Calculated properties

DFT (r2SCAN) run on orthorhombic Ru2Si [Pnma, no. 62], point defect Cl_{i} (remark: a host atom left its site as it relaxed) finished: relaxation volume (192-site supercell) = 20.7 Å³, distance from the defect atom to the nearest Si atom = 2.08 Å, Bader charge of the Cl defect atom = -0.82 e